First-principles data

Crystal & Space group & System & Theory & Remark & Result \\
\hline
monoclinic Co₂AsSb(0 1 0) surface & Cm & thickness t = 16.4 Å & GGA-PBEsol & - & mean density of states in a window of roughly ±0.2 eV centred on EF 0.733 states/eV per atom \\
RuIrNiCu & Pmm2 & (110) surface, 4.4 Å film & LDA & - & mean density of states in a window of roughly ±0.2 eV centred on EF 1.394 states/eV per atom \\
NiAs-type PtSb(112̄0) surface & - & thickness t = 10.6 Å & GGA-PBEsol & - & mean density of states in a window of roughly ±0.2 eV centred on EF 0.537 states/eV per atom \\
rhombohedral Sn₂HfCdAu₂(112̄0) surface & R3m & thickness t = 4.6 Å & revPBE & doubtful & mean density of states in a window of roughly ±0.2 eV centred on EF 0.367 states/eV per atom \\
trigonal Ag₂Au(0001) surface & P3̄m1 & thickness t = 14.5 Å & revPBE & - & mean density of states in a window of roughly ±0.2 eV centred on EF 0.294 states/eV per atom \\
HfTaC2 & P4/mmm & - & r2SCAN+rVV10 & - & mean density of states in a window of roughly ±0.2 eV centred on EF 0.247 states/eV per atom; Fermi velocity averaged over the Fermi surface 8.587 10⁵ m/s \\
HfB2 & - & (11-20) film, about 8 Å thick & r²SCAN & - & mean density of states in a window of roughly ±0.2 eV centred on EF 0.397 states/eV per atom \\
LaLu & - & thin (112̄0)-oriented layer, film thickness ~11 Å & GGA-PBEsol & - & mean density of states in a window of roughly ±0.2 eV centred on EF 1.705 states/eV per atom \\
cubic TiMo(1 1 0) surface & Pm3̄m & thickness t = 11.1 Å & GGA-PBEsol & - & mean density of states in a window of roughly ±0.2 eV centred on EF 1.358 states/eV per atom \\
TaSnSe4 & P2/m & - & LDA & - & mean density of states in a window of roughly ±0.2 eV centred on EF 0.437 states/eV per atom \\
B2 FeCo(1 1 0) surface & Pm3̄m & thickness t = 9.9 Å & GGA-PBEsol & - & mean density of states in a window of roughly ±0.2 eV centred on EF 0.636 states/eV per atom; near-EF spin polarization -52.08 %; largest atomic spin magnetic moment 2.833 Bohr magnetons \\
TiIrSi2 & Pmn21 & - & GGA-PBEsol & - & mean density of states in a window of roughly ±0.2 eV centred on EF 0.517 states/eV per atom \\
rhombohedral InGaSbBi & R3m & - & LDA & - & mean density of states in a window of roughly ±0.2 eV centred on EF 0.087 states/eV per atom \\
NiFe₄ & - & thin (001)-oriented layer, film thickness ~7 Å & GGA-PBEsol & - & mean density of states in a window of roughly ±0.2 eV centred on EF 1.340 states/eV per atom; near-EF spin polarization -74.14 %; largest atomic spin magnetic moment 2.908 Bohr magnetons \\
trigonal Cu₂Ag(112̄0) surface & P3̄m1 & thickness t = 4.0 Å & r²SCAN & - & mean density of states in a window of roughly ±0.2 eV centred on EF 0.382 states/eV per atom \\
Ag & - & (0001) film, about 7 Å thick, with Ni for the outermost Ag & GGA-PBE & - & mean density of states in a window of roughly ±0.2 eV centred on EF 2.117 states/eV per atom; near-EF spin polarization -82.04 %; largest atomic spin magnetic moment 0.703 Bohr magnetons \\
orthorhombic TiGeSi(1 1 0) surface & F222 & thickness t = 8.5 Å & LDA & - & mean density of states in a window of roughly ±0.2 eV centred on EF 0.581 states/eV per atom \\
MnFe6 & C2/m & (100) surface, 4.4 Å film & r²SCAN & - & mean density of states in a window of roughly ±0.2 eV centred on EF 0.970 states/eV per atom; near-EF spin polarization -34.20 %; largest atomic spin magnetic moment 2.948 Bohr magnetons \\
monoclinic ZrHf₅N₆(1 0 0) surface & C2/m & thickness t = 13.5 Å & GGA-PBEsol & doubtful & mean density of states in a window of roughly ±0.2 eV centred on EF 0.310 states/eV per atom \\
bcc Mo & - & - & BLYP & - & mean density of states in a window of roughly ±0.2 eV centred on EF 0.656 states/eV per atom; Fermi velocity averaged over the Fermi surface 7.954 10⁵ m/s \\
RuGe₂ & - & thin (111)-oriented layer, film thickness ~14 Å & r²SCAN & - & mean density of states in a window of roughly ±0.2 eV centred on EF 0.636 states/eV per atom \\
monoclinic NbTa₂C₃(1 0 0) surface & C2/m & thickness t = 6.7 Å & GGA-PBE & - & mean density of states in a window of roughly ±0.2 eV centred on EF 0.331 states/eV per atom \\
PtNiGeSi & P4mm & - & r²SCAN & - & mean density of states in a window of roughly ±0.2 eV centred on EF 0.242 states/eV per atom; Fermi velocity averaged over the Fermi surface 6.482 10⁵ m/s \\
monoclinic PtIrSi₂(0 1 0) surface & P2₁/m & thickness t = 7.1 Å & LDA & - & mean density of states in a window of roughly ±0.2 eV centred on EF 0.442 states/eV per atom \\